DFT results

Compound  Space group  Functional  Result
ordered NaAl<sub>0.5</sub>Ga<sub>0.5</sub>S<sub>2</sub>  I-42m  SevenNet-l3i5+D3(BJ) (machine-learned potential)  shear modulus (Hill average) 22.36 GPa; Young's modulus (Hill average) 56.40 GPa; elastic constant C11 55.16 GPa; elastic constant C12 32.31 GPa; elastic constant C13 13.72 GPa; elastic constant C33 137.3 GPa
B4 Hf1 Sc1  P6/mmm  PET-OMAD-S (machine-learned potential)  shear modulus (Hill average) 196.9 GPa; Young's modulus (Hill average) 444.8 GPa; elastic constant C11 510.1 GPa; elastic constant C12 49.26 GPa; elastic constant C13 86.95 GPa; elastic constant C33 349.5 GPa
ordered CsCuClI<sub>0.5</sub>Br<sub>0.5</sub>  Amm2  DFT-PBEsol  shear modulus (Hill average) 8.59 GPa; Young's modulus (Hill average) 22.61 GPa; highest zone-centre vibration of the computed cell 253.0 cm⁻¹; energy of mixing from CsCuClBr and CsCuClI in the Cmcm structure 4.912 meV/atom; Poisson's ratio (Hill average) 0.316; longitudinal speed of sound in a polycrystal 2.643 km/s
ordered In<sub>0.5</sub>Al<sub>0.5</sub>BN<sub>2</sub>  I-42m  PET-OMAD-S (machine-learned potential)  shear modulus (Hill average) 141.8 GPa; Young's modulus (Hill average) 353.3 GPa; elastic constant C11 346.3 GPa; elastic constant C12 169.1 GPa; elastic constant C13 152.6 GPa; elastic constant C33 452.5 GPa